Simulation summary

According to LAK with a full core hole on r2SCAN geometries, an O atom (neighbours Zn at 1.89 Å (which has 4 O), Zn at 1.96 Å (4 O), In at 2.09 Å (5 O), Zn at 2.19 Å (5 O); 2.5 Å from the defect) at an O vacancy (charge +2; the missing O was bonded to 3 In and 1 Zn; nearest metals In at 2.1 Å, In at 2.4 Å, Zn at 2.5 Å, In at 2.8 Å and Zn at 3.1 Å) in amorphous In-Ga-Zn-O (In:Ga:Zn = 2:1:1) (1 eV broadening, energy scale calibrated to ZnO's measured peak) (remark: such values missed their lab check; a learned potential made the glass; includes a lasting rearrangement of the glass) has an E$_{peak}$ (O K-edge XAS, peak 5 of 5) of 547.1 eV.
According to HSE06-D3//r2SCAN+rVV10, RuO4 adsorbed on bare amorphous InGaZnO4 (coverage 0.86 per nm², intact) (remark: not checked against measurements; one small patch, and a learned potential made the glass) has a binding energy to the surface (negative if bound) of -0.77 eV.
At the RPBE + dilute-defect thermodynamics level, Mo$_{Si}$ in Mo$_{3}$Si (space group Pm$\bar{3}$n, #223) (remark: not checked against measurements) shows an effective defect formation energy in the stoichiometric compound at low temperature of 1.73 eV.
At the r2SCAN on r2SCAN+rVV10 geometries level, a C atom (bonded to 3 H and Si; one of 3 alike) of intact adsorbed trimethyl(pyrrolidino)silane on hydroxylated monoclinic HfO2(-111), with 2.3 terminal OH and 2.3 bridging OH per nm² (coverage 0.76 per nm²) shows a ground-state Bader charge of C of -0.74 e, an atoms-in-molecules (AIM) charge on C with the core vacancy present and its charge counted of -1.40 e, a number of electrons gained by the adsorbate on core-hole formation from Bader analysis, which overestimates the charge transfer of 0.09 and a max–min spread in initial-state C 1s chemical shifts among like atoms of 0.21 eV.
According to DD-PBE0, O_i defect in amorphous Ga-Zn oxide, cation ratio Ga:Zn = 1:2 (at a site where it rests at charge 0 as a peroxide ion, with O bonded to Zn at 1.97 Å, Ga at 2.21 Å, Zn at 2.24 Å, and O bonded to Zn at 1.93 Å, Zn at 2.00 Å, Fermi level at the conduction band minimum, against ½O2) (remark: a learned potential made the glass; not checked against measurements, and a related check on crystals missed; a single hole may be bound too weakly; one site in one model) has a defect formation energy E^f[X^q] for q = -1 of -0.26 eV.
At the PBE0-D3(BJ)/SMD//B3LYP-D4 level, the aqueous HCl + Si(OH)$_{3}$(OGe(OH)$_{3}$) reaction that gives Si(OH)$_{4}$ + GeCl(OH)$_{3}$ (undissociated molecules at 1 mol/L in pure water, no explicit solvent) (remark: checked against only a few measurements) shows a change in Gibbs energy on reaction at 25 °C of -35.6 kJ/mol.
At the ωB97M-V//ωB97X-D3(BJ) level, gaseous MnCl(CO)3 (name: tricarbonylchloromanganese) shows an excess-electron orbital RMS radius (optimised anion) of 1.5 Å.
At the DLPNO-CCSD(T)/CBS//B3LYP-D4 plus ωB97M-V/SMD solvation level, aqueous W-O scission with OH⁻ as the etching species (WO$_{2}$(OH)-OWO$_{2}$OH cluster for WO$_{3}$) (3 further explicit waters, etchant at 1 mol/L, hydrolysis) (remark: this method missed its lab check; the metal has fewer neighbors than in many solids, so may react far more easily than its film; the metal may hold too few waters; ωB97M-V's barriers on metals are below measured ones; forms with a further bridge, which can be much lower, were left out) shows an overall free-energy barrier ΔG‡ (25 °C, largest climb from the reactants or any earlier minimum) of 60.1 kJ/mol and a log10 of the per-bond transition state theory rate in s⁻¹ at 25 °C in 1 M etchant of 2.3.
At the LAK on r2SCAN geometries level, a Ga atom (bonded to 5 O; to 4 O without the defect; 2.35 Å from the defect) at interstitial H (charge +1; as a hydroxyl; nearest metals Ga at 2.4 Å, Zn at 2.6 Å, In at 2.6 Å, Ga at 2.7 Å and Zn at 2.9 Å) in amorphous In-Ga-Zn-O (In:Ga:Zn = 1:3:2) (remark: such values missed their lab check; a learned potential made the glass) shows a ⁷¹Ga NMR quadrupolar coupling parameter C_Q of -12.6 MHz.
According to transition-state theory on r2SCAN+rVV10, a single Cu adatom on bare rutile TiO2(110) (remark: this method missed its lab check on barriers; the program warned about an electronic state; may depend on the cell and k-mesh; depends on the slab's thickness) has a Γ$_{hop}$ per path in the second easiest direction at 25 °C of 3.5e-10 s⁻¹, a Γ$_{hop}$ per path in the second easiest direction at 100 °C of 1e-05 s⁻¹, a Γ$_{hop}$ per path in the second easiest direction at 250 °C of 1.3 s⁻¹ and a Γ$_{hop}$ per path in the second easiest direction at 400 °C of 890 s⁻¹.
At the harmonic transition-state theory on r2SCAN+rVV10//rev-vdW-DF2 level, H$_{2}$O* + I* → HI* + OH* on Si-terminated tetragonal MoSi$_{2}$(112) (remark: the same calculation in rev-vdW-DF2 missed its lab check on barriers) shows a log10 of the forward rate constant in s⁻¹ at 200 °C, per site at unit coverages of 9.1, a log10 of the forward rate constant in s⁻¹ at 300 °C, per site at unit coverages of 9.6, a log10 of the forward rate constant in s⁻¹ at 400 °C, per site at unit coverages of 10.0 and a log10 of the reverse rate constant in s⁻¹ at 300 °C, per site at unit coverages of 12.3.
At the HSE06 (partly with r2SCAN force constants) + T-matrix and Boltzmann transport level, Mn$_{Si}$ in 4H-SiC (space group P6$_{3}$mc, #186) (4H polytype, quasi-cubic (k) Si site, charge +1, 2 unpaired electrons, no free-carrier scattering, 1e20 defects/cm³) (remark: the same calculation in r2SCAN missed its lab check on dopants that give free carriers; leaves out scattering by the defect's spin or reorientation; from a small supercell, whose images affect the defect strongly) shows a mean rate of pure mass-difference scattering of phonons by defects at 2 THz of 0.070 ns⁻¹, a mean rate of pure mass-difference scattering of phonons by defects at 3 THz of 0.41 ns⁻¹, a mean rate of pure mass-difference scattering of phonons by defects at 4 THz of 1.6 ns⁻¹, a mean rate of pure mass-difference scattering of phonons by defects at 6 THz of 18 ns⁻¹, a mean rate of pure mass-difference scattering of phonons by defects at 8 THz of 97 ns⁻¹ and a mean rate of pure mass-difference scattering of phonons by defects at 12 THz of 42 ns⁻¹.
At the r2SCAN+rVV10 level, ZrCl$_{4}$ adsorbate on a free graphene layer (coverage 0.77 per nm², intact) shows a minimum non-bonding separation of adsorbate Zr from surface C of 4.07 Å and a largest Δd(Zr-Cl) on adsorption of 0.003 Å.
According to r2SCAN+rVV10, the reaction N-H* + MoCl5 → N-MoCl4* + HCl at a full inhibitor layer of methanesulfonic acid (bound by MeSO3H + NH2* → CH3SO3* + NH3; 3.4 per nm²), less one molecule per cell, on amorphous Si3N4 with 4.3 NH2 and 4.3 NH per nm² (1.16 nm² cell) (remark: one patch of a glass that a learned potential made; the slab has a lower form) has a q$_{Bader}$ of the reacting N atom at the transition state of -1.58 e, a q$_{Bader}$ of the reacting H atom at the transition state of 0.42 e, a q$_{Bader}$ of the reacting Mo atom at the transition state of 2.10 e and a q$_{Bader}$ of the reacting Cl atom at the transition state of -0.54 e.
According to transition-state theory on r2SCAN+rVV10, the reaction O-H* + MoCl5 → O-MoCl4* + HCl at a full inhibitor layer of acetylacetone (enol) (bound by Hacac + OH* → C5H7O2* + H2O; 3.1 per nm²) on OH-terminated amorphous Ta$_{2}$O$_{5}$ (4.7 OH nm⁻²) (1.27 nm² cell, gas at 10 Pa) (remark: not checked against measurements; one patch of a glass that a learned potential made; the slab has a lower form; with estimated vibrations) has a lg(r$_{net}$ / s⁻¹) per site, competing pathways excluded, T = 250 °C of -2.8, a lg(r$_{net}$ / s⁻¹) per site, competing pathways excluded, T = 400 °C of -2.3 and a lg(r$_{net}$ / s⁻¹) per site, competing pathways excluded, T = 550 °C of -1.9.
At the r2SCAN+rVV10 level, a single Ru adatom at a B step (with a triangular microfacet), with Mn in every third site of its edge, of Ru(0001) (remark: this method missed its lab check on barriers; the program warned about an electronic state; functionals disagree on its spin; the added element's arrangement is assumed) shows an activation energy for adatom hopping on the upper terrace of 0.591 eV, a ledge diffusion barrier, hopping at the foot of the step of 0.917 eV, a step-descent barrier by hopping, from the upper step edge of 0.798 eV, a step-edge (Ehrlich–Schwoebel) barrier for interlayer hopping, descent saddle minus terrace saddle of 0.404 eV, a downhill exchange barrier at the step, from the upper edge of 0.220 eV and a Schwoebel barrier for exchange at the step edge (descent saddle less terrace saddle) of -0.175 eV.
At the DFT (r2SCAN) level, polar orthorhombic (Pca21) Hf$_{0.5}$Zr$_{0.5}$O$_{2}$ with Y on 6.25% of the cation sites and Ta on 6.25% of the cation sites (stress-free, one quasi-random Hf14Zr14Y2Ta2O64 cell, lowest unconstrained path found for polarization reversal in 32 formula units) (remark: not checked against measurements) shows a ferroelectric switching barrier of 45.6 meV per formula unit.
At the DFT (r2SCAN) level, an O atom (bonded to 3 Zn at 1.81 to 1.91 Å) in amorphous Ga-Zn oxide (Ga:Zn = 2:1) (defect-free, quenched sample 2) (remark: such values missed their lab check; a learned potential made the glass) shows a ¹⁷O quadrupole coupling C_Q (eQV_zz/h) of 5.22 MHz and an electric field gradient asymmetry parameter of 0.21.
According to rev-vdW-DF2, HN(CH$_{3}$)$_{2}$ adsorbed on Si-terminated IrSi(011) (axes b < a < c) (remark: this method missed its lab check on binding energies) has a ΔG$_{ads}$ (harmonic approximation, 200 °C, 10 Pa) of -0.39 eV, a ΔG$_{ads}$ (harmonic approximation, 300 °C, 10 Pa) of -0.13 eV and a ΔG$_{ads}$ (harmonic approximation, 400 °C, 10 Pa) of 0.12 eV.
At the r2SCAN+rVV10 level, the reaction AsH2C(CH3)3(g) → AsHC(CH3)3* + H* (dissociative adsorption) at facing atoms of two dimer rows (bare Si and bare Si) on clean Si(001)-(2×1) surface (2.36 nm² cell) (remark: not checked against measurements) shows an E(pre-reaction complex) − E(surface) − E(gas-phase reactant) of -1.52 eV.
At the DFT (PBEsol) level, perovskite CaTiO3 with 6 La for Ca and 6 Al for Ti in 8 formula units (one quasi-random cell, stress-free, space group Amm2, pseudocubic axes a ≤ b ≤ c, single domain at 0 K and fixed strain) (remark: the same calculation in r2SCAN+rVV10 missed its lab check; r2SCAN+rVV10 overestimates undoped CaTiO3's permittivity) shows an average static permittivity ⟨ε$_{s}$⟩ of 35.3, a total (electronic + ionic) dielectric constant along a of 41.0, a b-axis static dielectric constant of 32.4 and a static permittivity parallel to the c axis of 32.4.
At the ωB97M-V//ωB97X-D3(BJ) level, the gas-phase adduct of IrCl3 with Si2H6 preceding the silylation step that forms Ir(SiH3)Cl2 and SiH3Cl (triplet) (remark: not checked against measurements; strong spin-orbit coupling is left out) shows a ΔH(298 K) relative to separated reactants of -124.6 kJ/mol.
According to ωB97M-V//ωB97X-D3(BJ), the gas-phase dissociation AlCl(OH)⁺ → AlCl + OH⁺ (remark: not checked against measurements) has an energy change on dissociation at 0 K of 8.73 eV.
According to DFT (r2SCAN), the F_O defect in a-In-Ga-Zn-O with a cation ratio of In:Ga:Zn = 3:2:1 (charge +1, as a fluoride ion, with F bonded to Ga at 1.91 Å, In at 2.14 Å) (remark: a learned potential made the glass) has a highest harmonic wavenumber of the defect with the host atoms frozen of 405 1/cm and a QTAIM charge of that F atom of -0.76 e.
According to DFT (r2SCAN), an O atom (bonded to 1 In, 2 Ga and 1 Zn; 2.47 Å from the defect) at an O vacancy (charge +2; the missing O was bonded to 3 Ga; nearest metals Ga at 1.8 Å, Ga at 2.1 Å, Ga at 2.3 Å, In at 2.8 Å and Ga at 3.3 Å) in amorphous In-Ga-Zn-O (In:Ga:Zn = 1:4:1) (remark: such values missed their lab check; a learned potential made the glass; includes a lasting rearrangement of the glass) has a ¹⁷O quadrupole coupling C_Q (eQV_zz/h) of 3.70 MHz and an electric field gradient asymmetry parameter of 0.84.
At the ωB97M-V//ωB97X-D3(BJ) level, the gas-phase ion-pair formation e⁻ + SbH2(SH) → SbH(SH)⁺ + H⁻ + e⁻ (remark: not checked against measurements) shows a thermochemical reaction threshold ΔE(0 K) of 9.68 eV.
At the r2SCAN+rVV10//rev-vdW-DF2 level, the reaction NH2N* → NH2* + N* on N-terminated ε-TaN(10-11) (remark: not checked against measurements) shows an energy change of the surface reaction, each species adsorbed on its own of -2.32 eV.
According to DD-PBE0, amorphous indium gallium oxide (3:1 In:Ga) with one O replaced by Cl (at an O site originally bonded to Ga at 1.89 Å, Ga at 1.98 Å, In at 2.15 Å, In at 2.45 Å, Fermi level at the conduction band minimum, against ½Cl2 and ½O2) (remark: a learned potential made the glass; not checked against measurements; one site in one model) has a defect formation energy E^f[X^q] for q = +1 of 2.40 eV.
At the r2SCAN+rVV10 level, monoclinic (P21/c) HfO2 with La on 6.25% of the cation sites and Nb on 6.25% of the cation sites (stress-free, one quasi-random Hf28La2Nb2O64 cell) shows an ECN(La) of 6.7, an average bond length l$_{av}$ of La of 2.348 Å, an ECN(Hf) of 6.7, an average bond length l$_{av}$ of Hf of 2.129 Å, an ECN(Nb) of 6.4 and an average bond length l$_{av}$ of Nb of 2.043 Å.
According to rev-vdW-DF2, Zn(acac) adsorbed on Rh(111) (acac: acetylacetonate) has a net QTAIM charge on the adsorbate of -0.03 e, an adsorbate-induced work function change, one adsorbate per 1.01 nm² of -0.86 eV and a highest adsorbate normal-mode frequency (harmonic approximation) of 3029 1/cm.
According to RPBE-D3//r2SCAN+rVV10, AlMe2(OiPr) adsorbed on bare Si0.5Ge0.5(100), with buckled dimers (p(2×2)) (coverage 0.82 per nm², intact) (remark: the same calculation in r2SCAN+rVV10 missed its lab check; one random arrangement of the alloy; counts from the monomer, though the vapour can be largely dimers; at best metastable, as a reacted form is lower in r2SCAN+rVV10) has a binding energy to the surface (negative if bound) of -2.00 eV.
According to DFT (r2SCAN), a near-interface C dangling bond backed by three Si, SiO$_{2}$ on the polar faces of 4H-SiC, model 3 (0.8 Å into the 4H-SiC from interface 2, the C face, (000-1), of 4H-SiC against SiO2, total charge 0, reaction: C-H → bare C + H in a nearby bond) (remark: one path at one site in one model; the bonds that change differ from those named; the same calculation in HSE06 missed its lab check) has an E$_{a}$ (forward) of 3.58 eV, a back-reaction barrier, E$_{b}$,rev of 0.34 eV and an E$_{FS}$ − E$_{IS}$ of 3.24 eV.